Computed values

Q: What does HSE06-D3(BJ)//r2SCAN+rVV10 give for the reaction O-H* + GaCl3 → O-GaCl2* + HCl (first ligand exchange) on monoclinic HfO2(-111) hydroxylated to 2.3 terminal OH/nm² and 2.3 bridging OH/nm² (in-plane supercell area of 1.31 nm²)?
A: The computed energy gap of the unreacted thin slab including surface states is 5.93 eV, the pre-reaction HOMO level of the slab relative to E_vac is -7.75 eV, the energy of the slab's lowest unoccupied state relative to the vacuum level before reaction is -1.82 eV, the computed E_gap (thin slab, incl. surface states, after reaction, any gas product removed) is 5.93 eV, the E_HOMO − E_vac of the slab after the reaction step with any gaseous product removed is -8.15 eV and the lowest unoccupied eigenvalue of the final-state slab (E_vac = 0, any gas-phase product removed) is -2.22 eV.

Q: What does r2SCAN+rVV10 give for acetylacetone (enol) adsorbed on fluorinated anatase TiO2(001), with 4.7 terminal F per nm² (adsorbed as the whole molecule, 0.78 per square nanometre) (remark: the real surface's reconstruction is left out)?
A: The E_def,surf is 0.83 eV, the adsorbate distortion energy is 0.23 eV, the interaction energy (E_int) of the distorted fragments, adsorbate and surface is -2.43 eV and the nonlocal vdW term of the adsorption energy is -0.45 eV.

Task: estimate the r2SCAN+rVV10 result for the reaction SiH2Cl2 → SiH2Cl* + Cl* (dissociative adsorption) on bare monoclinic ZrO2(-111) (1.33 nm² cell).
Answer: ΔE_ZPE for reactant adsorption before reaction 0.05 eV and ZPVE correction to the reaction energy from separated reactants to the product 0.06 eV

Q: What does HSE06 (partly with r2SCAN force constants) + T-matrix and Boltzmann transport give for interstitial Ni in wurtzite AlN (P63mc) (charge +1, 1 unpaired electron, no free-carrier scattering, 1e20 defects/cm³, averaged over directions) (remark: the same calculation in r2SCAN missed its lab check on dopants that give free carriers; the defect's scattering is probably a little low; leaves out scattering by the defect's spin or reorientation)?
A: The κph at 300 K for a 20 nm phonon-boundary scattering length is 27.1 W/m·K, the κph at 300 K for a 100 nm phonon-boundary scattering length is 52.3 W/m·K and the κph at 300 K for a 1000 nm phonon-boundary scattering length is 77.1 W/m·K.